Simulation summary

Calculations on a Cl atom (bonded to Sn; accepting an H bond from O; one of 3 alike) of intact adsorbed SnCl4 on amorphous HfO2 with 6.7 OH per nm² (coverage 0.84 per nm²) with PBEsol ΔSCF on r2SCAN+rVV10 geometries (remark: not checked against measurements; one small patch, and a learned potential made the glass) yield a core-level Cl 2p3/2 binding-energy shift (relative to Cl bonded to Sn in gaseous SnCl4) of -3.11 eV.